Task: estimate the RPBE-D3//r2SCAN+rVV10 result for SiMe3(NHSiMe3) adsorbed on hydroxylated hexagonal La2O3(0001), with 10.0 OH per nm² (undissociated, 0.83 molecules/nm²) (remark: not checked against measurements; one of several forms of this termination; the surface is metastable, as it has a lower form; a bond of the surface opens).
Answer: electronic adsorption energy ΔE_ads, exothermic negative -1.13 eV

Q: What does r2SCAN+rVV10 give for the band of the symmetric W-F stretch of F bonded to Ru and W (one mode per cell) at the reacting site before the step WF5* → WF4* + F* (earlier: WF6 dissociates at its bond to F) on Ru(0001) (clean) (A_cell = 1.0 nm²) (remark: not checked against measurements)?
A: The out-of-plane IR intensity per cell is 5.2 km/mol.

Q: What does r2SCAN+rVV10 give for an S atom (in SH; bonded to H, and to Al of the surface; accepting an H bond from O) of reacted H2S (split into SH (on Al) and H (on O)) on hydroxylated α-Al2O3(1-102), with 4.1 terminal OH and 4.1 bridging OH per nm² (coverage 0.82 per nm²) (remark: other products may be lower)?
A: The length of the S–H bond is 1.35 Å, the bond length between adsorbate S and surface Al is 2.35 Å, the H···A hydrogen-bond length (accepted from O) is 2.12 Å and the perpendicular height above the outermost heavy atom of the adsorbate-free substrate is 0.6 Å.

Task: estimate the DFT-r2SCAN result for an ordinary germanium-germanium bond near the boundary between nitridated GeO2 and the Ge(001) surface (1.1 Å into the Ge from interface 2, total charge 0, reaction: among the atoms of Ge-Ge + NH3, a step that breaks Ge-N, Ge-Ge and N-H and forms Ge-H, Ge-H, Ge-O and Ge-N) (remark: one path at one site in one model; a more direct path may be much lower; an end point may not be fully relaxed; more than one step, with one saddle converged; the path dips below its start; only H's modes are counted; not checked against measurements).
Answer: forward-barrier shift from zero-point motion with hydrogen -0.204 eV, zero-point energy of the transition state minus that of the reactant state, with deuterium -0.144 eV, ΔZPE‡_rev (H) -0.057 eV, zero-point correction to the reverse barrier with deuterium -0.040 eV, ZPE correction to the reaction energy (H) -0.147 eV and difference in zero-point energy between products and reactants, with deuterium -0.104 eV

Q: What does HSE06 ΔSCF on r2SCAN geometries give for the metal atom (of those within 4 Å) whose 1s level changes most at interstitial H (charge +1) in amorphous In-Ga-Zn oxide (In:Ga:Zn = 5:1:3) (remark: not checked against measurements; a learned potential made the glass; without the cell's charged background, about 0.2 eV higher per unit of positive charge; some sites aren't minima in HSE06; some sites include a lasting rearrangement of the glass)?
A: The ΔE_B(In 3d) relative to the In average in the defect-free film (mean of 14 sites where the atom is In) is 0.24 eV, the lowest In 3d binding energy shift among 14 In sites with respect to the In average in the defect-free film is -0.24 eV, the In 3d BE shift vs. the defect-free film's In mean (highest of 14 sites occupied by In) is 0.82 eV, the In 3d core-level shift (CLS) averaged over the 9 sites with 5 O as bonded neighbours and referenced to the mean In binding energy in the defect-free film is 0.29 eV, the In 3d core-level shift (CLS) averaged over the 5 sites with 6 O as bonded neighbours and referenced to the mean In binding energy in the defect-free film is 0.15 eV and the ΔE_B(Zn 2p) relative to the Zn average in the defect-free film (mean of 8 sites where the atom is Zn) is 0.14 eV.

Q: What does PBE0-D3(BJ)/SMD//B3LYP-D4 with no outer waters give for the complexation reaction [MoO2(C2O4)(H2O)2] + C2H2O4 ⇌ [MoO2(C2HO4)2(H2O)] + H2O in aqueous medium (ligand, in any protonation state: oxalate) (remark: not checked against measurements, and ωB97M-V/SMD's mean absolute error on binding constants is 9.3 log units)?
A: The log K at 25 °C is -1.4.

Q: What does optB88-vdW//rev-vdW-DF2 give for MoO2I2* → MoO2I* + I* on Mo(321) already carrying 10.8 × 10¹⁴ O adatoms/cm² (lateral cell area: 1.11 nm²) (remark: the same calculation in rev-vdW-DF2 missed its lab check on clean surfaces' barriers; the layer rearranges into a higher form than its reference, and a lower one may exist; it may split as it lands)?
A: The energy barrier for the surface reaction from the adsorbed initial state is 0.38 eV.

Q: What does RPBE on r2SCAN geometries give for interstitial In (In_i) diffusion in tantalum disilicide (P6_222, hexagonal) (remark: not checked against measurements)?
A: The diffusion barrier along [001] is 1.93 eV, the migration barrier in all three dimensions is 2.22 eV and the dissolution energy of In at the rate-limiting saddle point (reference: bulk indium) is 7.69 eV.